Simulation summary

2H-SnS2 (P-3m1), temperature: 600, doping: 20; r2SCAN; electron power factor ratio, most favorable axis to randomly oriented grains 1.47